Simulation summary

[r²SCAN with HSE06 band edges] strontium aluminate in P21, oxygen vacancy defect, Wyckoff site 2a, x = 0.34, y = 0.5, z = 0.33 (remark: further charges may be stable): zero phonon line (electron capture at charge +1) = 3.01 eV, relaxation energy (electron capture at charge +1) = 1.41 eV, mean phonon energy (electron capture at charge +1) = 57 meV, lower bound on the Huang Rhys factor (electron capture at charge +1) = 24.6, classical barrier to nonradiative capture (electron capture at charge +1) = 0.45 eV, emission peak if radiative (electron capture at charge +1) = 1.60 eV
[r²SCAN with HSE06 band edges] smithsonite (ZnCO3) in R-3c, interstitial Li (remark: further charges may be stable): zero phonon line (hole capture at charge 0) = 4.48 eV, relaxation energy (hole capture at charge 0) = 2.16 eV, mean phonon energy (hole capture at charge 0) = 93 meV, lower bound on the Huang Rhys factor (hole capture at charge 0) = 23.1, classical barrier to nonradiative capture (hole capture at charge 0) = 0.63 eV, emission peak if radiative (hole capture at charge 0) = 2.33 eV
[r²SCAN+rVV10 with HSE06 band edges] C8H20Cl4N2Pb in P21/c, N vacancy, in equilibrium with the phases into which the crystal would decompose (remark: further charges may be stable; By its imaginary polar vibration the perfect crystal would distort at 0 K, and these numbers are for the undistorted form): formation energy with Fermi level in mid gap = 0.28 eV
[r2SCAN meta-GGA] Cu2TiS4 (copper titanium sulfide) in Imma, (011)-oriented surface, terminated by half a plane of Cu, with Cu and S beneath: surface energy = 0.5 J/m²
[r²SCAN with HSE06 band edges] Ca2TiO4 (calcium titanium oxide) in Pnma, vanadium-on-titanium substitution: transition level above valence band (+1/0) = 3.75 eV, transition level below conduction band (+1/0) = 2.08 eV, transition level above valence band (0/-1) = 4.83 eV, transition level below conduction band (0/-1) = 1.00 eV
[HSE06 hybrid DFT] alpha-Si3N4 in P31c, interstitial P (remark: further charges may be stable): emission width at 300 K (hole capture at charge -1) = 0.72 eV
[DD-RSH-CAM] YSnF7 (yttrium tin fluoride) in P21/c, interstitial hydrogen atom: transition level above valence band (+1/-1) = 8.86 eV, transition level below conduction band (+1/-1) = 3.14 eV
[r²SCAN with HSE06 band edges] MgZn2Se3 (magnesium zinc selenide) in Cc, magnesium antisite on the zinc site, Wyckoff site 4a, (x, y, z) = (0.0, 0.25, 0.5), atomic chemical potentials minimizing the defect formation energy: formation energy with Fermi level in mid gap = 0.03 eV
[HSE06 on a learned potential's paths] TlIn5S6 (thallium indium sulfide) in P21/m, S_i migration, path: the easiest: migration barrier = 1.54 eV
[r2SCAN meta-GGA] YTa6C3S6(101) surface in C2/m, terminated by 3 S, with YTa6C3 beneath: surface energy = 1.0 J/m²
[r²SCAN+rVV10 with HSE06 band edges] CuAlP2Se6 in R3, bromine-on-selenium substitution, crystallographic site 9b, atomic coordinates (0.01, 0.35, 0.15): zero phonon line (hole capture at charge -1) = 1.14 eV, relaxation energy (hole capture at charge -1) = 0.24 eV, mean phonon energy (hole capture at charge -1) = 14 meV, lower bound on the Huang Rhys factor (hole capture at charge -1) = 17.6, classical barrier to nonradiative capture (hole capture at charge -1) = 0.84 eV, emission peak if radiative (hole capture at charge -1) = 0.90 eV
[HSE06 hybrid DFT] LaCuOSe in P4/nmm, Mg on La's site: transition level above valence band (0/-1) = 0.04 eV, transition level below conduction band (0/-1) = 2.68 eV
[r2SCAN meta-GGA] zirconium orthosilicate in I41/amd, Sb_i migration, zircon-type, 3+ charge state: migration barrier (along [0 0 1]) = 1.70 eV, upper bound on the migration barrier (in all three dimensions) = 2.40 eV
[HSE06 hybrid DFT] BaSi6N8(010) surface in Imm2, terminated by 2 N, with N beneath, from the bulk band edges: electron affinity = 2.1 eV
[r²SCAN with HSE06 band edges] MgBeSe2 in I-42d, Mg vacancy, in the growth that favours it most (remark: further charges may be stable): formation energy with Fermi level at valence band top (charge +2) = 0.72 eV, formation energy with Fermi level at valence band top (charge 0) = 2.14 eV, formation energy with Fermi level at valence band top (charge -1) = 2.86 eV, formation energy with Fermi level at valence band top (charge -2) = 4.65 eV
[r²SCAN+U] CuNiCr2O8 in C2/m, (112) surface, ending in O over 2 O, from the bulk band edges: electron affinity = 6.7 eV